Formula; Symmetry; Method; Result
gallium dibromide; Pnna; r2SCAN+rVV10; "average self-force constant of Ga 102 N/m; average self-force constant of Br 71 N/m"
Ba2Sr(BO3)2; R-3m; r²SCAN; "average self-force constant of Ba 97 N/m; average self-force constant of Sr 151 N/m; average self-force constant of B 594 N/m; average self-force constant of O 276 N/m"
MgUB2O7; Pbcm; r²SCAN; "average self-force constant of Mg 162 N/m; average self-force constant of U 740 N/m; average self-force constant of B 644 N/m; average self-force constant of O 333 N/m"
NaTmS2; R-3m; r²SCAN; "average self-force constant of Na 34 N/m; average self-force constant of Tm 147 N/m; average self-force constant of S 108 N/m"
potassium zinc pyrophosphate; P42/mnm; r²SCAN; "average self-force constant of K 48 N/m; average self-force constant of Zn 184 N/m; average self-force constant of P 1012 N/m; average self-force constant of O 350 N/m"
iridium trifluoride; R-3c; r²SCAN; "average self-force constant of Ir 597 N/m; average self-force constant of F 184 N/m"
Zr2Sb; I4/mmm; r²SCAN; "average self-force constant of Zr 139 N/m; average self-force constant of Sb 165 N/m"
Sr3Pd2O6; C2/c; r²SCAN; "average self-force constant of Sr 117 N/m; average self-force constant of Pd 457 N/m; average self-force constant of O 169 N/m"
barium tetratitanate; Pmmn; r²SCAN; "average self-force constant of Ba 55 N/m; average self-force constant of Ti 373 N/m; average self-force constant of O 210 N/m"
InSbS; Cm; r2SCAN+rVV10; "average self-force constant of In 124 N/m; average self-force constant of Sb 134 N/m; average self-force constant of S 101 N/m"
CuInSnSe4; I-4; r2SCAN+rVV10; "average self-force constant of Cu 63 N/m; average self-force constant of In 139 N/m; average self-force constant of Sn 183 N/m; average self-force constant of Se 119 N/m"
Ca5Zr3F22; P21212; r²SCAN; "average self-force constant of Ca 123 N/m; average self-force constant of Zr 452 N/m; average self-force constant of F 119 N/m"
GdPdBi; F-43m; r2SCAN+rVV10; "average self-force constant of Gd 119 N/m; average self-force constant of Pd 86 N/m; average self-force constant of Bi 120 N/m"
BaZn2As2; P-3m1; r²SCAN; "average self-force constant of Ba 73 N/m; average self-force constant of Zn 66 N/m; average self-force constant of As 113 N/m"
Y3ReO7; C2221; r²SCAN; "average self-force constant of Y 219 N/m; average self-force constant of Re 577 N/m; average self-force constant of O 197 N/m"
silicon disulfide; Pna21; r²SCAN; "average self-force constant of Si 299 N/m; average self-force constant of S 176 N/m"
YWB4; Pbam; r²SCAN; "average self-force constant of Y 204 N/m; average self-force constant of W 426 N/m; average self-force constant of B 253 N/m"
strontium yttrium ruthenate; P21/c; r²SCAN; "average self-force constant of Sr 98 N/m; average self-force constant of Y 260 N/m; average self-force constant of Ru 560 N/m; average self-force constant of O 173 N/m"
LaAsP4; P21/m; r²SCAN; "average self-force constant of La 112 N/m; average self-force constant of As 138 N/m; average self-force constant of P 191 N/m"
Rb2K2HgSb2; R-3m; r2SCAN+rVV10; "average self-force constant of Rb 22 N/m; average self-force constant of K 21 N/m; average self-force constant of Hg 90 N/m; average self-force constant of Sb 70 N/m"
SrAgAs; P-62m; r²SCAN; "average self-force constant of Sr 84 N/m; average self-force constant of Ag 32 N/m; average self-force constant of As 84 N/m"
Zr2Pd2GaBi; I-42d; r²SCAN; "average self-force constant of Zr 158 N/m; average self-force constant of Pd 149 N/m; average self-force constant of Ga 99 N/m; average self-force constant of Bi 161 N/m"
SrB2S4; R-3; r²SCAN; "average self-force constant of Sr 48 N/m; average self-force constant of B 327 N/m; average self-force constant of S 205 N/m"
Sr4BiAsO; I4mm; r2SCAN+rVV10; "average self-force constant of Sr 78 N/m; average self-force constant of Bi 67 N/m; average self-force constant of As 63 N/m; average self-force constant of O 105 N/m"